{"compound": "Si₀.₅Ge₀.₅(100) (2×1) reconstruction with one F on each atom of the dimers", "system": "etch step (*Si)SiF3 + HF(g) → *SiH + SiF4(g) (HF breaking the last Si-Si back bond; once the site has reacted with 2 F2), initial bonded neighbors of one Si at the site: F 1.56 Å, F 1.59 Å, F 1.60 Å, Si 2.34 Å, 1.22 nm² slab cell", "method": "r²SCAN+rVV10", "remark": "one random arrangement of the alloy", "ΔZPE_ads (before reaction) [eV]": 0.07, "change in zero-point energy from the separated reactants to the separated products [eV]": 0.01}
{"compound": "cyclo[CH(SiI3)CHCHCHCH] adsorbed on Ni/Si-terminated NiSi(010) (axes b < a < c)", "method": "rev-vdW-DF2", "remark": "this method missed its lab check", "chemisorption or physisorption energy (negative if bound) [eV]": -2.55, "ΔE_form (ref. HI(g), SiH₄(g), CH₄(g), H₂(g)) [eV]": 1.26}
{"compound": "HCl* dissociation into Cl* and H* on N-covered Rh(111) (6.0 N atoms nm⁻²)", "system": "supercell area of 1.01 nm²", "method": "harmonic transition-state theory on r²SCAN+rVV10//rev-vdW-DF2", "remark": "the same calculation in rev-vdW-DF2 missed its lab check on clean surfaces' barriers; the layer has a lower arrangement that the search missed; the layer rearranges into a lower form than its reference; any barrier to entering the layer is left out; the slab's lower magnetic state isn't used", "log10(sr) at 300 °C, with sr the reactive sticking coefficient without blocking by the layer": 0.0}
{"compound": "copper dialuminide", "space_group": "I4/mcm", "system": "freestanding 1.7-nm-thick (100)-oriented thin film, 17 atomic layers, symmetric Al termination, as-cut d12 = 1.09 Å to the subsurface Al layer", "method": "r2SCAN", "geometry-optimised interlayer separation (layers 1 and 2 from the top) [Å]": 0.814, "geometry-optimised interlayer separation (layers 2 and 3 from the top) [Å]": 1.204, "geometry-optimised interlayer separation (layers 3 and 4 from the top) [Å]": 0.814}
{"compound": "AlSb", "space_group": "F-43m", "system": "inclusion of four hexagonally stacked layers on (111), both faces together", "method": "PBEsol on r²SCAN geometries", "change in electron potential energy across the fault in the direction of the cation face [eV]": 0.017}
{"compound": "CdI2-type cobalt(II) bromide", "method": "r²SCAN+rVV10//rev-vdW-DF2", "remark": "not checked against measurements; open d shells are described poorly without a U", "Gibbs free energy of formation at 200 °C from solid Co and Br₂ gas at 1 bar (harmonic approximation) [eV/atom]": -0.614, "Gibbs free energy of formation at 300 °C from solid Co and Br₂ gas at 1 bar (harmonic approximation) [eV/atom]": -0.566, "Gibbs free energy of formation at 400 °C from solid Co and Br₂ gas at 1 bar (harmonic approximation) [eV/atom]": -0.518}
{"compound": "reaction RuCp(CO)* → Ru(Cp)* + CO* on Ru(0001)", "method": "rev-vdW-DF2", "remark": "this method puts whole depositions too far uphill", "ΔE_rxn (species adsorbed separately) [eV]": -0.03}
{"compound": "amorphous InGaZnO4", "system": "In atom (bonded to 5 O; to 6 O without the defect; 3.78 Å from the defect) at interstitial H (charge -1; as a hydroxyl; nearest metals Zn at 2.4 Å, Ga at 2.5 Å, Ga at 2.5 Å, In at 2.7 Å and Zn at 3.2 Å)", "method": "r2SCAN", "remark": "such values missed their lab check, which had only other elements; a learned potential made the glass; metals trap two of the electrons, and in HSE06 such forms are almost never as stable as charge +1; includes a lasting rearrangement of the glass; the sign means little, as η is near 1", "¹¹⁵In quadrupole coupling C_Q (eQV_zz/h) [MHz]": 153, "EFG asymmetry parameter η": 0.95}
{"compound": "the reaction SiI3N(C(CH3)(NCH3))(CH3)* → SiI2N(C(CH3)(NCH3))(CH3)* + I* on Si-terminated NiSi2(111)", "method": "r²SCAN+rVV10//rev-vdW-DF2", "remark": "the same calculation in rev-vdW-DF2 missed its lab check", "apparent activation barrier, referenced to the gas-phase reactant [eV]": -0.67}
{"compound": "amorphous oxide of In and Ga in the atomic ratio 1:1", "system": "O atom (bonded to 3 In and 1 Ga; 2.54 Å from the defect) at an O vacancy holding one H (charge +1; as H on metal; the missing O was bonded to 1 In and 3 Ga; nearest metals Ga at 1.8 Å, In at 2.0 Å, Ga at 2.5 Å, Ga at 2.7 Å and Ga at 3.0 Å)", "method": "HSE06 on r²SCAN geometries", "remark": "such values missed their lab check; a learned potential made the glass", "electric quadrupole coupling constant C_Q of the O-17 nucleus [MHz]": -2.65}
{"compound": "Si–Si bond rupture on H₂O attack in aqueous medium (silicon represented by the cluster Si(SiH₃)(OH)F–SiH₃)", "system": "associative route in pure H₂O, 3 explicit waters in addition to the reactants", "method": "DLPNO-CCSD(T)/CBS//B3LYP-D4 plus ωB97M-V/SMD solvation", "remark": "this method missed its lab check; the change with temperature is unreliable", "log10(k_Eyring/s⁻¹) per bond at 80 °C in pure water": -2.6, "log10(k_Eyring/s⁻¹) per bond at 160 °C in pure water": -1.3}
{"compound": "gas-phase dissociative ionization e⁻ + BMe(OtBu) → BMe + OtBu⁺ (rearranged) + 2 e⁻", "method": "B2GP-PLYP-D3(BJ)//ωB97X-D3(BJ)", "remark": "not checked against measurements", "0 K thermochemical limit for the reaction [eV]": 10.67}
{"compound": "cubic gallium arsenide", "system": "P(Ga), total magnetic moment 1 μB for q = +1 and 0 μB for q = 0, metastable configuration at q = 0", "method": "HSE06", "remark": "the same atoms are lower as another defect; such values missed their lab check", "lattice relaxation energy in charge state +1, starting from the relaxed structure of charge state 0 [eV]": 0.14, "SHR in charge state +1, from the geometry of charge state 0": 8.2, "accepting-mode phonon energy ħΩ for charge state +1, along the +1/0 configuration coordinate [meV]": 16, "lattice relaxation energy in charge state 0, starting from the relaxed structure of charge state +1 [eV]": 0.14, "SHR in charge state 0, from the geometry of charge state +1": 7.9, "accepting-mode phonon energy ħΩ for charge state 0, along the +1/0 configuration coordinate [meV]": 16}
{"compound": "polar o-Hf₀.₅Zr₀.₅O₂ with 6.25% of the cations replaced by Ge", "system": "epitaxial constraint: polar phase (001), biaxial strain +1%, orientation of lowest energy for this phase, 1 SQS, Hf₁₅Zr₁₅Ge₂O₆₄", "method": "r²SCAN+rVV10", "remark": "not checked against measurements", "film energy relative to the polar orthorhombic phase (Pca2_1) film [meV per formula unit]": -4.9}
{"compound": "AlMe3 adsorbed on chlorinated α-Al2O3(0001), with 5.1 terminal Cl and 5.1 bridging OH per nm²", "system": "molecular adsorbate, areal density 0.73 nm⁻²", "method": "r²SCAN+rVV10", "remark": "not checked against measurements; counts from the monomer, though the vapour can be largely dimers; at best metastable, as a reacted form is lower in r2SCAN+rVV10", "E_slab+ads − E_slab − E_ads,free [eV]": -0.54}
{"compound": "Cl-covered Mo(110) (3.6 Cl atoms per nm² on the terrace)", "system": "etch step *MoCl + *Cl → MoCl2(g) (the Mo is an adatom, and takes Cl from the terrace), 1.12 nm² supercell", "method": "RPBE//r²SCAN+rVV10", "remark": "not checked against measurements; the open-shell product is less sure", "reaction energy including product desorption [eV]": 4.22, "ΔE_des of the gaseous product [eV]": 4.22, "ΔE_des of the volatile product from its most stable adsorbed configuration located [eV]": 4.54}